Relaxed structures from a DFT study of Pt on Al's site in Al4Sb3As (P-43m)

They can include metastable forms and reference structures, such as a clean host or a free molecule. Learned potentials proposed many of the starting structures, and made any amorphous part.

A periodic cell (Al23As6PtSb18, charge +1), relaxed in r2SCAN+rVV10 with forces of up to 0.17 eV/Å left:
48
Lattice="-6.0351 -6.0351 6.0351 -6.0351 6.0351 6.0351 -6.0351 0 -12.0703" pbc="T T T"
Sb -9.098 -0.073 -8.987
Al -7.485 1.418 -7.519
Al -10.668 -1.536 -7.36
Sb -9.048 3.039 -6.066
As -12.07 0.017 -6.013
As -6.049 0.027 -6.045
Sb -9.03 -3.096 -5.846
Pt -10.686 -4.765 -4.738
Al -13.475 -1.499 -4.628
Al -10.606 1.463 -4.576
Al -4.624 1.5 -4.601
Al -7.424 -1.424 -4.543
Sb -11.95 -3.136 -3.125
Sb -3.078 0.005 -3.06
Sb -15.036 -0.059 -2.982
Sb -9.018 0.026 -3.016
Sb -12.079 3.039 -3.003
Al -10.541 -1.497 -1.493
Al -10.651 4.695 -1.517
Al -4.575 -1.432 -1.423
Al -13.488 1.417 -1.409
Al -7.466 1.484 -1.44
Sb -9.058 3.096 -0.067
Sb -9.01 -3.019 0.027
As -11.998 -0.026 -0.045
As -6.033 0.019 0.006
As -0.188 -0.011 -0.019
Al -13.518 -1.387 1.38
Al -10.581 1.47 1.405
Al -7.495 4.611 1.441
Al -1.526 -1.501 1.47
Al -7.442 -1.439 1.467
Al -4.603 1.432 1.498
Sb -6.02 -3.056 3.041
Sb -12.105 -2.947 3.012
Sb -9.034 0.009 3.006
Sb -15.058 0.204 2.966
Sb -12.007 3.023 3.016
Sb -6.058 3.041 3.023
Al -7.577 -4.576 4.539
Al -10.618 -1.424 4.591
Al -13.427 1.499 4.633
Al -7.48 1.453 4.592
Al -4.63 4.621 4.624
Sb -9.087 -3.028 6.05
Sb -9.085 2.976 6.04
As -12.055 -0.002 6.058
Al -10.594 1.402 7.514

A periodic cell (Al23As6PtSb18, charge +1, atomic moments summing to 1.1 μB), relaxed in r2SCAN+rVV10:
48
Lattice="-6.0351 -6.0351 6.0351 -6.0351 6.0351 6.0351 -6.0351 0 -12.0703" pbc="T T T"
Sb -9.07 -0.04 -8.997
Al -10.652 -1.511 -7.414
Al -7.517 1.431 -7.446
Sb -9.017 -3.134 -5.972
As -12.064 -0.009 -6.013
As -6.06 0.009 -6.018
Sb -9.07 3.046 -6.029
Pt -10.686 -4.66 -4.658
Al -13.475 -1.503 -4.599
Al -7.468 -1.464 -4.558
Al -10.616 1.453 -4.579
Al -4.617 1.476 -4.583
Sb -12.02 -3.12 -3.005
Sb -15.047 -0.04 -3.019
Sb -9.045 -0.005 -3.025
Sb -3.044 0.005 -3.04
Sb -12.069 3.045 -3.03
Al -13.472 1.415 -1.474
Al -7.478 1.461 -1.457
Al -10.67 4.668 -1.484
Al -10.576 -1.468 -1.447
Al -4.577 -1.434 -1.435
As -0.059 -0.012 -0.056
Sb -9.052 3.08 -0.059
Sb -9.032 -3.018 0.029
As -12.025 0.001 -0.028
As -6.035 0.01 -0.005
Al -13.522 -1.386 1.396
Al -10.591 1.472 1.414
Al -7.486 4.601 1.443
Al -7.458 -1.431 1.462
Al -1.475 -1.439 1.456
Al -4.594 1.425 1.475
Sb -12.104 -2.965 3.012
Sb -6.026 -3.035 3.022
Sb -9.044 0.016 3.011
Sb -15.091 0.146 2.976
Sb -12.025 3.019 3.019
Sb -6.053 3.014 3.011
Al -7.528 -4.57 4.554
Al -10.614 -1.436 4.589
Al -7.478 1.445 4.601
Al -13.456 1.499 4.634
Sb -9.067 -3.033 6.045
As -12.056 -0.002 6.047
Sb -9.054 3.012 6.043
Al -10.596 1.43 7.497
Al -10.632 -1.441 10.607

A periodic cell (Al23As6PtSb18, charge +3), relaxed in r2SCAN+rVV10 with forces of up to 0.18 eV/Å left:
48
Lattice="-6.0351 -6.0351 6.0351 -6.0351 6.0351 6.0351 -6.0351 0 -12.0703" pbc="T T T"
Sb -9.054 -0.061 -9.005
Al -7.464 1.383 -7.482
Sb -9.027 3.012 -6.067
As -12.062 0.031 -6.038
As -6.034 -0.002 -6.014
Sb -9.079 -3.111 -5.934
Pt -10.67 -4.725 -4.682
Al -10.608 1.463 -4.586
Al -4.626 1.48 -4.573
Al -7.455 -1.444 -4.54
Sb -11.951 -3.136 -3.111
Sb -15.027 -0.065 -3.026
Sb -9.033 0.013 -3.026
Sb -3.042 -0.002 -3.039
Sb -12.079 3.023 -3.004
Al -16.636 -1.457 -1.466
Al -10.677 4.633 -1.456
Al -10.535 -1.453 -1.448
Al -4.581 -1.435 -1.435
Al -13.499 1.389 -1.447
Al -7.453 1.459 -1.436
As -0.06 -0.023 -0.052
Sb -9.035 -3.054 0.016
As -12.029 -0.018 -0.037
As -6.024 -0.003 -0.006
Sb -9.031 3.068 -0.044
Al -13.505 -1.411 1.371
Al -7.446 -1.441 1.439
Al -10.587 1.449 1.386
Al -7.472 4.62 1.441
Al -4.59 1.415 1.478
Sb -6.011 -3.062 3
Sb -12.1 -2.962 3.027
Sb -9.035 0.002 2.987
Sb -15.102 0.125 2.977
Sb -12.014 2.99 3
Sb -6.05 3.015 2.999
Al -7.523 -4.556 4.547
Al -4.66 -1.485 4.638
Al -10.597 -1.428 4.582
Al -13.418 1.488 4.648
Al -7.484 1.456 4.569
Sb -9.067 -3.048 6.044
As -12.038 -0.02 6.045
Sb -9.054 2.997 6.024
Al -7.42 -1.478 7.403
Al -10.578 1.41 7.481
Al -7.514 4.559 7.5

A periodic cell (Al23As6PtSb18, charge -1), relaxed in r2SCAN+rVV10:
48
Lattice="-6.0351 -6.0351 6.0351 -6.0351 6.0351 6.0351 -6.0351 0 -12.0703" pbc="T T T"
Sb -9.083 -0.035 -9.01
Al -10.588 -1.568 -7.419
Al -7.578 1.481 -7.427
Sb -9.027 -3.237 -6.012
As -12.049 -0.065 -6.014
As -6.119 -0.007 -6.03
Sb -9.121 3.095 -6.003
Pt -10.678 -4.743 -4.637
Al -13.45 -1.582 -4.56
Al -7.519 -1.549 -4.621
Al -10.624 1.442 -4.588
Al -4.657 1.456 -4.621
Sb -3.083 -0.01 -3.09
Sb -12.046 3.09 -3.081
Sb -12.04 -3.221 -2.983
Sb -15.009 -0.054 -3.027
Sb -9.072 -0.065 -3.045
Al -10.648 -1.533 -1.473
Al -4.571 -1.454 -1.452
Al -7.513 1.435 -1.497
Al -13.437 1.467 -1.516
Al -10.646 4.713 -1.507
Sb -9.076 3.056 -0.075
Sb -9.043 -3.01 0.037
As -12.035 0.002 -0.041
As -6.045 0.008 -0.029
Al -1.446 -1.364 1.399
Al -13.572 -1.322 1.438
Al -10.608 1.461 1.42
Al -7.498 4.562 1.434
Al -7.466 -1.43 1.456
Al -4.6 1.419 1.456
Sb -12.128 -2.972 2.984
Sb -6.024 -3.033 3
Sb -9.048 0.012 3.022
Sb -12.047 3.012 3.027
Sb -6.043 3.006 3.017
Sb -15.059 0.225 3.052
Al -7.566 -4.585 4.485
Al -10.631 -1.457 4.584
Al -7.461 1.422 4.618
Al -13.437 1.483 4.682
As -6.132 -5.957 5.919
Sb -9.068 -3.044 6.022
Sb -9.039 3.013 6.049
As -12.035 -0.018 6.078
Al -10.565 1.415 7.511
Al -10.672 -1.376 10.61

A periodic cell (Al23As6PtSb18, charge -1, atomic moments summing to 1.1 μB), relaxed in r2SCAN+rVV10:
48
Lattice="-6.0351 -6.0351 6.0351 -6.0351 6.0351 6.0351 -6.0351 0 -12.0703" pbc="T T T"
Sb -9.044 -0.017 -9.037
Al -7.453 1.484 -7.525
Al -10.598 -1.474 -7.427
As -6.042 0.024 -6.051
As -12.062 0.007 -6.023
Sb -9.043 3.037 -6.046
Sb -9.086 -3.058 -5.918
Pt -10.696 -4.729 -4.688
Al -13.468 -1.475 -4.562
Al -7.476 -1.437 -4.601
Al -10.611 1.469 -4.58
Al -4.601 1.47 -4.611
Sb -11.948 -3.065 -3.072
Sb -3.049 0.006 -3.052
Sb -6.033 -3.009 -3.01
Sb -15.058 -0.018 -2.989
Sb -9.039 0.01 -3.016
Sb -12.079 3.036 -3.011
Al -4.578 -1.451 -1.451
Al -10.62 -1.444 -1.454
Al -7.477 1.461 -1.45
Al -10.616 4.644 -1.485
Al -13.533 1.48 -1.402
Sb -9.032 -3.001 0.006
As -12.061 0.012 0.005
As -6.029 0.001 -0.006
Sb -9.061 3.037 -0.021
Al -4.573 1.429 1.448
Al -10.619 1.463 1.449
Al -7.488 4.58 1.447
Al -13.548 -1.394 1.46
Al -7.462 -1.447 1.463
Sb -12.078 -2.992 3.013
Sb -6.019 -3.022 3.041
Sb -9.047 0.004 3.021
Sb -15.099 0.115 3.006
Sb -6.034 2.996 2.997
Al -7.507 -4.61 4.562
Al -10.612 -1.45 4.602
Al -13.492 1.442 4.613
Al -7.477 1.449 4.596
Al -4.617 4.585 4.585
Sb -9.035 -3.022 6.042
Sb -9.076 2.991 6.044
As -6.125 5.981 5.963
As -12.056 -0.006 6.062
Al -10.607 1.422 7.516
Al -7.497 4.576 7.46

A periodic cell (Al23As6PtSb18, charge -3), relaxed in r2SCAN+rVV10:
48
Lattice="-6.0351 -6.0351 6.0351 -6.0351 6.0351 6.0351 -6.0351 0 -12.0703" pbc="T T T"
Sb -9.011 0.032 -9.075
Al -10.533 -1.428 -7.457
Al -7.446 1.547 -7.52
As -6.033 0.038 -6.063
As -12.06 0.005 -6.023
Sb -9.059 3.037 -6.016
Sb -9.137 -3.045 -5.945
Al -7.511 -1.437 -4.668
Pt -10.724 -4.633 -4.634
Al -10.628 1.483 -4.571
Al -4.59 1.456 -4.613
Al -13.484 -1.434 -4.502
Sb -11.996 -3.022 -3.05
Sb -6.091 -3 -3.003
Sb -15.09 0.029 -2.971
Sb -9.064 -0.01 -3.013
Sb -3.024 0.012 -3.035
Sb -12.074 3.04 -3.003
Sb -6.033 3.015 -3.013
Al -4.585 -1.465 -1.462
Al -7.496 1.441 -1.451
Al -10.577 4.632 -1.473
Al -10.71 -1.419 -1.436
Al -13.563 1.549 -1.38
Sb -9.058 -2.992 -0.018
As -12.111 0.046 0.05
As -6.03 -0.007 -0.007
Sb -9.075 2.997 0.017
Al -4.559 1.441 1.423
Al -7.485 -1.455 1.459
Al -13.577 -1.396 1.525
Al -10.658 1.464 1.489
Al -7.488 4.555 1.459
Sb -9.062 0.002 3.036
Sb -15.163 0.089 2.982
Sb -6.015 2.984 3.003
Sb -6.027 -2.988 3.056
Al -7.446 -4.631 4.613
Al -10.615 -1.467 4.618
Al -13.556 1.381 4.582
Al -7.475 1.447 4.609
Al -4.622 4.599 4.61
Sb -9.007 -3.006 6.049
As -6.033 6.022 6.019
As -12.067 -0.013 6.071
Sb -9.077 2.997 6.057
Al -7.446 4.611 7.439
Al -10.639 1.439 7.528

A periodic cell (Al23As6PtSb18, charge -2, atomic moments summing to 0.6 μB), relaxed in r2SCAN+rVV10:
48
Lattice="-6.0351 -6.0351 6.0351 -6.0351 6.0351 6.0351 -6.0351 0 -12.0703" pbc="T T T"
Sb -9.04 -0.012 -9.048
Al -7.495 1.51 -7.492
Al -10.558 -1.505 -7.436
As -6.058 0.018 -6.057
Sb -9.057 -3.118 -5.96
As -12.058 -0.037 -6.025
Sb -9.083 3.042 -6.025
Pt -10.736 -4.642 -4.673
Al -7.494 -1.472 -4.644
Al -10.627 1.454 -4.589
Al -4.605 1.453 -4.622
Al -13.475 -1.502 -4.528
Sb -3.04 -0.002 -3.057
Sb -12.01 -3.085 -3.009
Sb -6.052 -3.014 -3.01
Sb -15.069 -0.012 -3.005
Sb -9.067 -0.036 -3.035
Sb -12.067 3.041 -3.044
Sb -6.056 3.026 -3.037
Al -4.577 -1.468 -1.464
Al -7.503 1.432 -1.479
Al -10.618 4.661 -1.511
Al -10.676 -1.459 -1.446
Al -13.514 1.499 -1.443
Sb -9.043 -3.007 -0.006
As -12.075 0.024 0.007
As -6.038 -0.012 -0.026
Sb -9.079 3.024 -0.04
Al -4.574 1.412 1.428
Al -10.636 1.464 1.449
Al -7.496 4.553 1.436
Al -7.472 -1.457 1.453
Al -13.568 -1.385 1.465
Sb -6.026 -3.023 3.032
Sb -9.057 -0.002 3.017
Sb -15.139 0.132 2.953
Sb -6.033 2.973 2.987
Al -7.48 -4.636 4.572
Al -10.619 -1.472 4.594
Al -13.525 1.414 4.587
Al -7.469 1.422 4.601
Al -4.629 4.589 4.572
Sb -9.03 -3.037 6.031
As -12.069 -0.021 6.047
Sb -9.069 2.982 6.041
As -6.07 5.995 5.973
Al -7.478 4.603 7.433
Al -10.622 1.416 7.504

A periodic cell (Al23As6PtSb18, atomic moments summing to 0.5 μB), relaxed in r2SCAN+rVV10:
48
Lattice="-6.0351 -6.0351 6.0351 -6.0351 6.0351 6.0351 -6.0351 0 -12.0703" pbc="T T T"
Sb -9.087 -0.049 -9.008
Al -7.532 1.448 -7.473
Al -10.639 -1.544 -7.413
Sb -9.059 -3.179 -5.955
As -12.063 -0.028 -6.02
As -6.103 -0.007 -6.034
Sb -9.085 3.067 -6.033
Pt -10.68 -4.805 -4.665
Al -13.461 -1.55 -4.601
Al -7.501 -1.508 -4.578
Al -10.623 1.452 -4.585
Al -4.654 1.465 -4.615
Sb -3.09 -0.01 -3.087
Sb -11.988 -3.171 -3.045
Sb -15.022 -0.062 -3.021
Sb -9.057 -0.021 -3.033
Sb -12.073 3.067 -3.046
Al -10.601 -1.507 -1.474
Al -13.474 1.431 -1.472
Al -7.495 1.454 -1.477
Al -10.655 4.689 -1.499
Al -4.58 -1.447 -1.448
As -0.13 0.036 -0.127
Sb -9.068 3.066 -0.069
Sb -9.04 -3.015 0.035
As -12.028 -0.008 -0.037
As -6.046 0.007 -0.021
Al -13.553 -1.355 1.419
Al -1.471 -1.41 1.417
Al -10.6 1.463 1.417
Al -7.498 4.581 1.435
Al -7.465 -1.432 1.456
Al -4.605 1.419 1.462
Sb -12.118 -2.966 2.995
Sb -6.027 -3.041 3.005
Sb -9.046 0.011 3.015
Sb -15.042 0.199 3.049
Sb -12.039 3.01 3.024
Sb -6.053 3.008 3.008
Al -7.584 -4.579 4.484
Al -10.626 -1.445 4.584
Al -7.475 1.436 4.602
Al -13.428 1.491 4.681
Sb -9.077 -3.042 6.027
Sb -9.055 3.008 6.039
As -12.036 -0.012 6.074
Al -10.569 1.416 7.509
Al -10.665 -1.415 10.605

A periodic cell (Al23As6PtSb18, atomic moments summing to 1.6 μB), relaxed in r2SCAN+rVV10:
48
Lattice="-6.0351 -6.0351 6.0351 -6.0351 6.0351 6.0351 -6.0351 0 -12.0703" pbc="T T T"
Al -7.485 -1.452 -10.614
Sb -9.047 -0.005 -9.04
Al -10.627 -1.45 -7.459
Al -7.463 1.45 -7.494
Al -10.615 4.583 -7.481
Sb -9.078 -3.044 -5.996
As -12.069 0.015 -6.033
As -6.033 0.008 -6.034
Sb -9.04 3.017 -6.04
Pt -10.663 -4.636 -4.639
Al -13.49 -1.451 -4.591
Al -7.482 -1.444 -4.586
Al -10.617 1.459 -4.582
Al -4.592 1.459 -4.588
Sb -12.019 -3.05 -3.054
Sb -6.031 -3.016 -3.017
Sb -15.073 -0.01 -3.012
Sb -9.045 0.007 -3.018
Sb -3.02 0.004 -3.023
Sb -12.074 3.021 -3.007
Al -10.631 4.609 -1.457
Al -10.608 -1.443 -1.449
Al -4.583 -1.449 -1.447
Al -13.524 1.449 -1.431
Al -7.475 1.453 -1.445
Sb -9.044 -3.017 0.001
As -12.064 0.003 -0.001
As -6.029 -0.001 -0.001
Sb -9.053 3.028 -0.012
Al -13.525 -1.427 1.44
Al -10.619 1.453 1.444
Al -7.484 4.588 1.447
Al -7.473 -1.447 1.452
Al -4.58 1.441 1.45
Sb -12.077 -3.003 3.018
Sb -6.027 -3.019 3.026
Sb -15.116 0.044 2.989
Sb -9.05 0.002 3.017
Sb -6.034 3.015 3.011
Al -7.484 -4.585 4.587
Al -10.616 -1.448 4.592
Al -13.509 1.449 4.592
Al -7.484 1.456 4.588
Sb -9.046 -3.016 6.041
As -12.068 -0.005 6.041
Sb -9.057 3.013 6.043
As -6.056 6.011 6.013
Al -10.62 1.438 7.492

A periodic cell (Al23As6PtSb18, charge +2, atomic moments summing to 0.5 μB), relaxed in r2SCAN+rVV10:
48
Lattice="-6.0351 -6.0351 6.0351 -6.0351 6.0351 6.0351 -6.0351 0 -12.0703" pbc="T T T"
Sb -9.082 -0.056 -8.995
Al -7.486 1.401 -7.495
Al -10.69 -1.496 -7.401
Sb -9.043 3.032 -6.062
As -12.075 0.025 -6.016
As -6.038 0.02 -6.031
Sb -9.044 -3.08 -5.907
Pt -10.676 -4.723 -4.703
Al -10.609 1.462 -4.576
Al -4.615 1.493 -4.586
Al -7.428 -1.421 -4.536
Sb -11.975 -3.108 -3.103
Sb -15.047 -0.046 -2.993
Sb -9.022 0.025 -3.023
Sb -3.062 0.007 -3.041
Sb -12.083 3.036 -3.004
Al -10.529 -1.471 -1.473
Al -10.667 4.657 -1.482
Al -4.583 -1.426 -1.424
Al -13.487 1.4 -1.429
Al -7.464 1.474 -1.437
Sb -9.044 3.086 -0.051
Sb -9.019 -3.023 0.025
As -12.008 -0.022 -0.04
As -6.036 0.013 0.007
As -0.135 -0.025 -0.027
Al -13.502 -1.407 1.373
Al -10.579 1.461 1.401
Al -7.492 4.619 1.447
Al -1.521 -1.493 1.477
Al -7.448 -1.437 1.466
Al -4.605 1.433 1.494
Sb -6.024 -3.054 3.035
Sb -12.1 -2.958 3.02
Sb -9.038 0.008 3.003
Sb -15.074 0.145 2.973
Sb -12.009 3.012 3.011
Sb -6.068 3.029 3.019
Al -7.561 -4.562 4.553
Al -10.616 -1.421 4.587
Al -13.432 1.502 4.639
Al -7.492 1.453 4.587
Al -4.607 4.595 4.596
Sb -9.087 -3.029 6.049
Sb -9.081 2.988 6.035
As -12.057 -0.005 6.051
Al -7.457 -1.473 7.429
Al -10.6 1.414 7.504

A periodic cell (Al47As12PtSb36, charge +1), relaxed in r2SCAN+rVV10:
96
Lattice="6.0351 12.0703 6.0351 6.0351 6.0351 -12.0703 -6.0351 12.0703 -6.0351" pbc="T T T"
Pt 1.371 19.363 -16.711
Sb 2.989 12.086 -15.075
Sb 3.036 18.305 -15.058
Al 1.396 16.732 -13.556
Al 4.56 13.53 -13.512
Al 4.571 25.599 -13.503
Al 4.656 19.586 -13.431
As -0.038 12.098 -12.061
As 6.011 12.074 -12.063
Sb 2.974 15.14 -12.1
As -0.022 18.105 -12.04
As 6.044 18.084 -12.036
Sb 3.024 21.127 -12.029
As 6.02 24.156 -12.05
Al 4.603 10.566 -10.654
Al 1.428 13.517 -10.617
Al 7.466 13.514 -10.612
Al -1.477 16.638 -10.598
Al 4.56 16.661 -10.615
Al 1.434 19.561 -10.604
Al 7.448 19.573 -10.623
Al 4.576 22.721 -10.591
Al 7.457 25.616 -10.606
Sb 6.123 8.956 -9.115
Sb 3.025 12.037 -9.058
Sb 5.997 15.069 -9.053
Sb 8.971 18.075 -9.098
Sb 5.998 27.208 -9.073
Sb 9.041 12.071 -9.037
Sb -0.035 15.077 -9.001
Sb 2.994 18.101 -9.037
Sb 6.01 21.131 -9.033
Sb 2.994 24.158 -9.036
Al 10.484 19.571 -7.573
Al 4.589 7.421 -7.504
Al 1.444 10.605 -7.481
Al 7.503 10.585 -7.487
Al 4.574 13.496 -7.48
Al 1.433 16.654 -7.457
Al 7.431 16.655 -7.485
Al 4.558 19.561 -7.47
Al 1.428 22.702 -7.469
Al 7.44 22.721 -7.471
Al 4.564 25.627 -7.483
Al -1.486 13.464 -7.437
As 11.91 18.185 -6.123
As -0.031 6.053 -6.024
Sb 3.033 9.03 -6.041
Sb -3.073 9.105 -6.021
As 6.024 12.035 -6.047
As 0.011 12.068 -6.02
Sb 3.013 15.077 -6.028
Sb 9.005 15.08 -6.047
As -0.021 18.087 -6.007
As 6.004 18.107 -6.026
Sb 2.994 21.13 -6.02
Sb 9 21.128 -6.038
Sb -3.08 14.996 -5.885
Al 1.43 7.463 -4.567
Al 4.585 10.608 -4.582
Al -1.493 10.682 -4.6
Al 1.449 13.525 -4.568
Al 7.453 13.507 -4.589
Al 4.568 16.663 -4.574
Al 10.564 16.683 -4.624
Al 1.427 19.562 -4.566
Al 7.439 19.563 -4.581
Al 4.558 22.709 -4.575
Al -1.448 16.639 -4.53
Sb 2.99 5.992 -2.963
Sb 6.018 9.043 -2.995
Sb -0.044 9.089 -3.023
Sb 3.011 12.057 -3.013
Sb 0.033 15.098 -2.975
Sb 6.012 15.082 -3.013
Sb 3.009 18.125 -3
Sb 9.007 18.1 -3.022
Sb -0.035 21.132 -3.01
Sb 6.003 21.135 -3.005
Sb 2.976 24.145 -3.004
Al 1.397 4.519 -1.376
Al 4.572 7.465 -1.428
Al 1.436 10.621 -1.444
Al 4.569 13.52 -1.44
Al 1.46 16.69 -1.412
Al 7.442 16.662 -1.436
Al 4.553 19.592 -1.42
Al 1.375 22.738 -1.435
Sb 2.997 9.035 -0.002
As 6.013 12.072 0.011
Sb 3.011 15.09 0.018
Sb 9.021 15.098 0.01
Al 4.558 10.622 1.44
Al 7.451 13.528 1.453
Al 4.564 16.677 1.461
Sb 5.999 15.088 3.023

A periodic cell (Al47As12PtSb36, atomic moments summing to 0.5 μB), relaxed in r2SCAN+rVV10 with forces of up to 0.11 eV/Å left:
96
Lattice="6.0351 12.0703 6.0351 6.0351 6.0351 -12.0703 -6.0351 12.0703 -6.0351" pbc="T T T"
Pt 1.386 19.369 -16.717
Sb 3 12.098 -15.089
Sb -0.011 15.152 -15.123
Al 1.438 16.752 -13.589
Al 4.575 13.532 -13.516
Al 4.574 25.599 -13.522
Al 4.646 19.569 -13.45
As -0.02 12.108 -12.083
As 6.013 12.071 -12.061
Sb 2.983 15.143 -12.111
As 0.003 18.126 -12.074
Sb 3.028 21.139 -12.054
As 6.033 24.165 -12.061
As 6.05 18.089 -12.039
Al 4.599 10.595 -10.613
Al 1.428 13.536 -10.625
Al 7.478 13.504 -10.619
Al -1.451 16.664 -10.622
Al 4.572 16.655 -10.62
Al 1.453 19.569 -10.619
Al 7.464 19.571 -10.631
Al 4.584 22.724 -10.609
Al 7.476 25.631 -10.626
Sb 6.141 9.024 -9.136
Sb -0.012 9.076 -9.058
Sb 3.013 12.067 -9.065
Sb 6.009 15.064 -9.057
Sb 8.997 18.085 -9.095
Sb 9.038 12.063 -9.032
Sb -0.042 15.08 -9.02
Sb 3.002 18.098 -9.044
Sb 6.024 21.136 -9.047
Sb 3.012 24.168 -9.045
Al 10.524 19.565 -7.55
Al 4.624 7.488 -7.535
Al 1.458 10.615 -7.485
Al 7.463 10.608 -7.478
Al 4.575 13.504 -7.476
Al 1.435 16.647 -7.472
Al 7.446 16.654 -7.496
Al 4.573 19.562 -7.486
Al 1.44 22.705 -7.483
Al 7.462 22.723 -7.482
Al 4.583 25.648 -7.502
Al -1.484 13.459 -7.44
Sb 9.034 15.099 -6.05
Sb 3.003 3.047 -6.038
As -0.013 6.067 -6.038
Sb 3.042 9.031 -6.044
Sb -3.047 9.112 -6.038
As 0.021 12.055 -6.026
As 6.025 12.068 -6.019
Sb 3.018 15.088 -6.027
As -0.024 18.069 -6.024
As 6.021 18.111 -6.037
Sb 3.004 21.124 -6.037
Sb 9.027 21.145 -6.04
Sb -3.076 14.976 -5.894
Al 1.458 7.458 -4.564
Al 4.584 10.619 -4.579
Al -1.457 10.655 -4.582
Al 1.447 13.527 -4.577
Al 7.474 13.535 -4.588
Al 4.579 16.674 -4.582
Al 10.609 16.713 -4.649
Al 1.429 19.543 -4.597
Al 7.463 19.573 -4.597
Al 4.574 22.713 -4.602
Al -1.463 16.627 -4.532
Sb 3.004 5.973 -2.964
Sb 6.026 9.042 -3.004
Sb -0.006 9.056 -3.026
Sb 3.011 12.065 -3.01
Sb -2.943 12.234 -3.045
Sb 0.034 15.099 -2.979
Sb 6.029 15.101 -3.014
Sb 3.02 18.133 -3.012
Sb 9.044 18.122 -3.037
Sb -0.022 21.108 -3.044
Sb 2.992 24.138 -3.032
Al 7.469 16.689 -1.456
Al 1.385 22.713 -1.475
Al 1.402 4.51 -1.37
Al 4.577 7.461 -1.437
Al 1.439 10.617 -1.446
Al 4.578 13.532 -1.449
Al 1.465 16.697 -1.429
Al 4.566 19.607 -1.439
Sb 3.006 9.035 -0.006
As 6.026 12.078 -0.002
Sb 3.019 15.102 0.009
Al 4.571 10.621 1.43
Al 7.468 13.54 1.44
Al 4.579 16.693 1.444
Sb 6.006 15.097 3.008
As 5.948 12.124 5.9

A periodic cell (Al47As12PtSb36, charge +1), relaxed in r2SCAN+rVV10:
96
Lattice="6.0351 12.0703 6.0351 6.0351 6.0351 -12.0703 -6.0351 12.0703 -6.0351" pbc="T T T"
Pt 1.315 19.434 -16.784
Sb 2.964 18.293 -15.112
Al 1.389 16.723 -13.56
Al 4.552 13.528 -13.518
Al 4.6 19.619 -13.48
Al 4.571 25.601 -13.499
As -0.026 12.087 -12.057
As 6.012 12.08 -12.061
Sb 2.976 15.133 -12.093
As 6.007 18.109 -12.069
As 6.02 24.16 -12.052
As -0.021 18.105 -12.035
Sb 3.016 21.145 -12.017
Al 4.613 10.571 -10.66
Al 1.425 13.518 -10.615
Al 7.468 13.517 -10.607
Al -1.481 16.65 -10.594
Al 4.559 16.666 -10.617
Al 1.436 19.557 -10.597
Al 7.448 19.571 -10.623
Al 4.582 22.724 -10.581
Al 7.459 25.611 -10.609
Sb 6.175 8.996 -9.089
Sb 3.042 12.036 -9.058
Sb 5.999 15.08 -9.057
Sb 8.992 18.086 -9.081
Sb 5.995 27.183 -9.058
Sb -0.026 9.072 -9.045
Sb 9.047 12.085 -9.033
Sb -0.053 15.069 -9
Sb 2.995 18.099 -9.035
Sb 6.017 21.13 -9.031
Sb 2.996 24.16 -9.027
Sb 9.023 24.15 -9.044
Al 4.614 7.432 -7.516
Al 1.443 10.611 -7.482
Al 7.508 10.63 -7.455
Al 4.579 13.503 -7.475
Al 1.432 16.641 -7.467
Al 7.439 16.656 -7.486
Al 10.548 19.527 -7.514
Al 4.564 19.557 -7.468
Al 1.427 22.698 -7.467
Al 7.459 22.707 -7.465
Al 4.563 25.616 -7.464
Al -1.511 13.473 -7.417
Sb 3.035 9.027 -6.053
As 11.944 18.024 -6.09
Sb 2.987 3.038 -6.022
As -0.028 6.049 -6.021
As 6.006 12.047 -6.027
As 0.006 12.071 -6.022
Sb 3.01 15.078 -6.028
Sb 8.98 15.058 -6.044
As -0.004 18.102 -6.035
As 6.009 18.108 -6.028
Sb 3 21.133 -6.025
Sb 9.027 21.11 -6.036
Sb -3.058 15.054 -5.842
Al 1.42 7.479 -4.572
Al 4.572 10.601 -4.576
Al -1.516 10.686 -4.612
Al 1.445 13.523 -4.568
Al 7.443 13.5 -4.573
Al 10.532 16.617 -4.601
Al 4.569 16.661 -4.576
Al 1.437 19.551 -4.587
Al 7.444 19.562 -4.581
Al 4.557 22.713 -4.573
Al -1.422 16.685 -4.532
Sb 2.978 6.001 -2.955
Sb 6.016 9.044 -2.996
Sb -0.053 9.096 -3.019
Sb 3.009 12.064 -3.011
Sb 0.032 15.113 -2.986
Sb 6.014 15.092 -3.008
Sb 3.011 18.125 -3.007
Sb 9.021 18.11 -3.025
Sb -0.039 21.103 -3.042
Sb 2.971 24.147 -2.998
Al 1.387 22.669 -1.475
Al 1.385 4.531 -1.378
Al 4.568 7.471 -1.426
Al 1.428 10.632 -1.444
Al 4.571 13.523 -1.437
Al 1.46 16.691 -1.415
Al 7.453 16.673 -1.438
Al 4.566 19.581 -1.432
Sb 2.987 9.045 -0.003
As 6.011 12.075 0.009
Sb 3.009 15.094 0.019
Sb 2.975 21.151 0
Al 4.556 10.621 1.441
Al 7.454 13.527 1.452
Al 4.569 16.668 1.468
Sb 6.001 15.072 3.038
